rhombohedral Bi (10-11), 15.1 Å slab by PBE => ⟨dNN⟩ 3.123 angstrom, film thickness (nucleus to nucleus) 13.34 angstrom, shortest interatomic distance 3.123 angstrom
Hf2Zr2CN3 (11-20) in P-3m1, 6.3 Å slab by PBEsol => ⟨dNN⟩ 2.138 angstrom, film thickness (nucleus to nucleus) 4.623 angstrom, shortest interatomic distance 2.063 angstrom
ZnSiP2 in P3m1, (11-20) surface, 3.8 Å film by PBE => ⟨dNN⟩ 2.200 angstrom, film thickness (nucleus to nucleus) 2.684 angstrom, shortest interatomic distance 2.154 angstrom
TaTe4 in P4/mcc, (110) surface, 13.8 Å film by PBEsol => ⟨dNN⟩ 2.829 angstrom, film thickness (nucleus to nucleus) 13.16 angstrom, shortest interatomic distance 2.765 angstrom
MgSnSTe (11-20) in R3m, 14.2 Å slab by LDA => ⟨dNN⟩ 2.610 angstrom, film thickness (nucleus to nucleus) 13.54 angstrom, shortest interatomic distance 2.440 angstrom
PtSeTe in P3m1, 2D slab, 4L by rev-vdW-DF2 => ⟨dNN⟩ 2.618 angstrom, separation of the outermost nuclei along the surface normal 17.98 angstrom, mean layer spacing 5.094 angstrom
Fe3Al2Si3 (100) in P-1, 8.4 Å slab by PBEsol => ⟨dNN⟩ 2.295 angstrom, film thickness (nucleus to nucleus) 7.597 angstrom, shortest interatomic distance 2.213 angstrom
ZrMoIr2Si2 in Pmn21, (100) surface, 3.8 Å film by r2SCAN => ⟨dNN⟩ 2.471 angstrom, film thickness (nucleus to nucleus) 2.756 angstrom, shortest interatomic distance 2.392 angstrom
CeAl3 in Pm-3m, (111) surface, 19.9 Å film by r2SCAN => ⟨dNN⟩ 2.964 angstrom, film thickness (nucleus to nucleus) 17.59 angstrom, shortest interatomic distance 2.769 angstrom
wurtzite CdTe (10-10) in P6_3mc, 11.9 Å slab by r2SCAN => ⟨dNN⟩ 2.791 angstrom, film thickness (nucleus to nucleus) 9.905 angstrom, shortest interatomic distance 2.719 angstrom
Ge2Sb2Te5 in Cm, (010) surface, 12.0 Å film by r2SCAN => ⟨dNN⟩ 2.770 angstrom, film thickness (nucleus to nucleus) 9.665 angstrom, shortest interatomic distance 2.719 angstrom
WSiC2 in P3m1, (11-20) surface, 9.3 Å film by PBE => ⟨dNN⟩ 1.907 angstrom, film thickness (nucleus to nucleus) 8.006 angstrom, shortest interatomic distance 1.818 angstrom
InGaAs2 (010) in Cm, 10.4 Å slab by PBEsol => ⟨dNN⟩ 2.500 angstrom, film thickness (nucleus to nucleus) 8.960 angstrom, shortest interatomic distance 2.434 angstrom
Al3PAs2 in P3m1, (11-20) surface, 8.0 Å film by PBE => ⟨dNN⟩ 2.403 angstrom, film thickness (nucleus to nucleus) 6.591 angstrom, shortest interatomic distance 2.336 angstrom
gamma-TiCu (100) in P4/nmm, 4.6 Å slab by PBEsol => ⟨dNN⟩ 2.545 angstrom, film thickness (nucleus to nucleus) 2.932 angstrom, shortest interatomic distance 2.505 angstrom
PdS2 in Pbca, (010) surface, 11.2 Å film by LDA => ⟨dNN⟩ 2.141 angstrom, film thickness (nucleus to nucleus) 9.840 angstrom, shortest interatomic distance 2.052 angstrom